First-principles data

| Formula | Space group | System | Method | Remark | Result |
|---|---|---|---|---|---|
| Al2B4N3P3 | C222 | V(P)^0 (next to 4 B), 48 atoms per supercell, pure elements as reference | r²SCAN | - | ΔEf 2.52 eV |
| ordered InP0.2As0.4Sb0.4 | I-4m2 | (1 0 0)-oriented surface, d_slab = 4.4 Å | HSE03 | - | E_vac − E_CBM 3.61 eV |
| Mg4PdAl | I422 | - | MACE-MPA-0 (machine-learned potential) | - | c44 25.73 GPa; Voigt-Reuss-Hill Poisson ratio ν_VRH 0.337 |
| Sc3SiC | Pm-3m | In(Si), with 12.5% indium | PBEsol | - | density of states within about 0.4 eV of the Fermi energy 0.395 states/eV per atom |
| Sn5Te6 | C2/m | - | PBEsol | - | density of states within about 0.4 eV of the Fermi energy 0.488 states/eV per atom |
| Ta3Ge2 | P4/mbm | V(Ge)^0, periodic cell with 30 atoms | HSE06 | - | density of states within about 0.4 eV of the Fermi energy 0.360 states/eV per atom |
| HfNbTi2O8 | Cmmm | - | PBEsol | - | softest optical mode frequency at q = 0 (negative if unstable) 66.13 1/cm |
| AgCu2PSe4 | I-42m | (1 0 0)-oriented surface, d_slab = 5.7 Å | LDA | doubtful: it includes the strain energy of another functional's geometry | surface energy σ 0.61 J m-2 |
| FeCo4Ni | P3m1 | (11-20)-oriented surface, d_slab = 4.9 Å | HSE12 | doubtful: the cells may differ in a second way, such as a distortion that only some of them made, so their differences needn't come from the stated change | magnetic moment per atom 2.03 μB per atom |
| ScRuNiSi2 | I-4m2 | - | LDA | - | density of states within about 0.4 eV of the Fermi energy 0.497 states/eV per atom |
| BaSr2Al2SnO9 | P-3m1 | - | LDA | - | density of states within about 0.4 eV of the Fermi energy 0.646 states/eV per atom |
| Mg2VI6 | P-31m | sheet, 1 layer | HSE12 | - | computed band gap Eg 4.60 eV |
| Mg3Zr | P4/mmm | Kr(i)^0, periodic cell with 48 atoms | rSCAN | - | density of states within about 0.4 eV of the Fermi energy 0.539 states/eV per atom |
| RhCu3Al6 | P3m1 | Ga(Al) (site 1 of 6), 1-in-18 replacement | PBEsol | - | density of states within about 0.4 eV of the Fermi energy 0.196 states/eV per atom |
| Ge7SSe2Te4 | Cm | Bi(Te) (site 2 of 4), 1-in-12 replacement | LDA | doubtful: it includes the strain energy of another functional's geometry | ΔE_sub 1.43 eV |
| CaHf3Pd12 | P4/mmm | Zr substituting for Hf (site 1 of 2), 1 in 6 | PBEsol | - | density of states within about 0.4 eV of the Fermi energy 0.325 states/eV per atom |
| Ca5As4P4 | C2/m | Bi(As), 1-in-8 replacement | r²SCAN | - | computed largest gap near EF 0.985 eV; computed energy gap between occupied and unoccupied states 0.985 eV |
| Cs2AgF5 | P4/mmm | neutral Ag vacancy, 32-atom cell, from the pure elements | r2SCAN+D4 | - | ΔEf 5.41 eV |
| Ag3Te | Pm-3m | - | HSE06 | doubtful: it includes the strain energy of another functional's geometry | heat of formation -0.04 eV per atom |
| MgLa2HfO6 | R-3 | (11-20)-oriented surface, d_slab = 5.7 Å | r²SCAN | - | ionization potential (IP) 5.74 eV |
| La3PAs2 | Immm | (0 0 1)-oriented surface, d_slab = 12.9 Å | LDA | - | density of states within about 0.2 eV of the Fermi energy 0.239 states/eV per atom |
| CrTi2ZrN4 | P4/mmm | neutral Ti-on-Zr antisite, 32-atom cell | PBEsol | - | density of states within about 0.4 eV of the Fermi energy 0.429 states/eV per atom; spin polarization ratio near the Fermi energy 3.88 %; maximum local spin moment 2.256 μ_B |
| TaRu2RhAl2 | P4mm | V(Ta)^0 (8-fold site), 48 atoms per supercell, pure elements as reference | r²SCAN | doubtful | ΔEf 4.05 eV |
| MoPd2 | Cmcm | (0 0 1)-oriented surface, d_slab = 11.1 Å | PBEsol | - | surface energy σ 2.10 J m-2 |